Sn3IrBa (space group I4mm, tetragonal) by r²SCAN -> mean Bader effective charge QB of Ba 1.25 e, mean Bader effective charge QB of Ir -1.34 e, mean Bader effective charge QB of Sn 0.03 e
Ba3CaCN4 (space group Pnma, orthorhombic) by r²SCAN + SOC -> spin splitting of the valence band 0.00 meV, valence-band spin-splitting coefficient α 0.00 eV Å, CB spin splitting 0.00 meV, k-linear conduction-band spin-splitting coefficient 0.00 eV Å
CoPt3 (space group Cmmm) by r²SCAN -> average interband contribution to Im(ε) in the 800–2500 nm range 52
Sn3Ta2Ti4C3 (space group C2/c, monoclinic) by r²SCAN -> plasma energy 4.15 eV, √⟨v_F²⟩ 4.55 ×10⁵ m/s, resistivity–mean free path product (ρλ) 15.2 ×10⁻¹⁶ Ω m², lowest plasma frequency ωp 2.53 eV, max. plasma freq. 4.76 eV, ρλ product along the best axis 12.1 ×10⁻¹⁶ Ω m²
C18H22CuN4O6 (space group P-1, triclinic) by r²SCAN+rVV10 -> V/N 9 Å3/atom
BiCsS2 (space group R-3m, rhombohedral) by r²SCAN+rVV10 -> convex hull distance ΔE_hull 0.0 meV per atom, cohesive energy of the solid 3.30 eV/atom, density ρ 5.60 g/cm³, ΔHf (incl. SOC) -0.847 eV/atom
Tc2Zr3Mg (space group P4/mmm, tetragonal) by r²SCAN -> computed bandgap 0.0 eV
TlPa7 (space group Fm-3m, cubic) by r²SCAN -> N(EF) with SOC 1.70 per eV per atom